PET-OMat-S (machine-learned potential) run on Y3As2Bi (P-3m1) finished: energy of formation = -1.32 eV/atom
rSCAN run on TaS2 (P21/c) (remark: doubtful: it includes the strain energy of another functional's geometry) finished: energy of formation = -1.08 eV/atom; vs experiment: TaS2 (phase not stated): formation enthalpy = -354 kJ/mol, or -1.223 eV/atom (298.15 K)
PBEsol run on NaSnCl3 (Pm) finished: energy of formation = -1.33 eV/atom
PET-OMAD-S (machine-learned potential) run on Cd3Zn2STe4 (R3m) finished: energy of formation = -0.38 eV/atom
r²SCAN run on MgNiN (P4/mmm) finished: energy of formation = -0.46 eV/atom
PET-OMAD-S (machine-learned potential) run on InGaAl4Sb4As2 (Cm) finished: energy of formation = -0.17 eV/atom
rev-vdW-DF2 run on Sn3S2Se2Te2 (P-3m1), P3m1 order with 17% unlike pairs finished: energy of formation = -0.27 eV/atom
MS1 run on ZrTi5C4 (P3m1) finished: energy of formation = -0.71 eV/atom
WC run on SrAsP (Pna21) (remark: doubtful: it includes the strain energy of another functional's geometry) finished: energy of formation = -0.68 eV/atom
SCAN run on Mg2NiS4 (Imma) (remark: doubtful: it includes the strain energy of another functional's geometry) finished: energy of formation = -0.92 eV/atom
HSE06 run on Cs2InBr5 (P4/mmm) finished: energy of formation = -1.55 eV/atom
PBEsol run on ScAlBr6 (Fm-3m) finished: energy of formation = -1.35 eV/atom
r2SCAN+rVV10 run on Ti6NiAl (Pm-3) finished: energy of formation = -0.20 eV/atom
r²SCAN run on In5AlP6 (Pm) finished: energy of formation = -0.42 eV/atom
PBEsol run on Ti2Pd2Co2ZnAl (P-4m2) finished: energy of formation = -0.55 eV/atom
MACE-MPA-0 (machine-learned potential) run on K2AgAuTe2 (P-6m2) finished: energy of formation = -0.69 eV/atom
PET-OMat-S (machine-learned potential) run on AgCu8 (C2/m) finished: energy of formation = 0.04 eV/atom
r2SCAN+rVV10 run on SnSTe (P21/m) finished: energy of formation = -0.31 eV/atom
PBEsol run on CaAu5Pb2 (Immm) finished: energy of formation = -0.24 eV/atom
r²SCAN run on Li8WSe3O16 (P2) finished: energy of formation = -1.70 eV/atom
HSE06 run on Ag2AuSn4 (C2/m) (remark: doubtful: it includes the strain energy of another functional's geometry) finished: energy of formation = 0.03 eV/atom
r²SCAN run on YCuSe2 (C2/m) finished: energy of formation = -1.44 eV/atom
rVV10 run on C6Cl2P2S4 (P21/c) finished: energy of formation = 0.05 eV/atom
r²SCAN run on Cu3Rh (P63/mmc) finished: energy of formation = 0.04 eV/atom